Simulation summary

## Cu2Al2Te3Se [C2], neutral Cu vacancy
r2SCAN+rVV10 results
change of the net moment by a vacancy: 0.00 μB

## RhFe2BO6 [P212121]
r2SCAN+U results
largest atomic moment: 3.83 μB
magnetisation: 0.00 T
lead of parallel spins over the best other order: -150.3 meV per magnetic atom

## Ti2ScNaSe2S4 [C2/m]
r²SCAN results
magnetic moment: 0.0 μB per atom

## α-NbO5P
DD-r2SCANH with spin-orbit coupling results
theoretical band gap: 6.2 eV

## Ti24CsO6N21 [C2/m]
r²SCAN results
volume: 11 Å³ per atom

## NiFe8Te8 [Cmm2]
r²SCAN results
largest atomic moment: 3.03 μB
magnetisation: 0.00 T
size of the spin polarisation at Fermi level: 0.00 %
lead of parallel spins over the best other order: -107 meV per magnetic atom

## Ta8AsS [P4mm]
r²SCAN results
density: 14.53 g/cm³
energy above competing phases: 55 meV/atom
cohesive energy: 7.28 eV/atom
states at Fermi level: 0.75 per eV per atom

## KInGe4Se10 [I-4]
HSE results
theoretical band gap: 2.6 eV

## ZnSe [P-3m1]
r2SCAN+rVV10 results
density: 4.31 g/cm³
energy above competing phases: 117 meV/atom
cohesive energy: 2.90 eV/atom
expt.: ZnSe (F-43m): cohesive energy = 2.58 eV per atom (bulk 3D crystal); ZnSe (zincblende, F-43m): density = 5.27 g/cm³

## Nb11LuO29 [P1]
HSE results
theoretical band gap: 3.5 eV

## Ba12Cu10Zr11O39 [P-42m]
r²SCAN results
density: 5.95 g/cm³
energy above competing phases: 35 meV/atom
cohesive energy: 6.19 eV/atom
states at Fermi level: 0.04 per eV per atom

## (331) rock-salt AgI surface
r2SCAN+rVV10 results
ionization energy: 5.7 eV

## AlAg4Te2I3 [I-4m2]
HSE results
theoretical least direct gap: 1.68 eV

## Ti4VN5 [P63/mmc]
r²SCAN results
volume: 9 Å³ per atom

## SbAsSeS2 [P21/c]
evGW0 from r2SCAN results
least direct gap by evGW0: 2.81 eV

## Cs2Sr3Ti4O13H2 [Fmm2]
r2SCAN+rVV10 results
volume: 13 Å³ per atom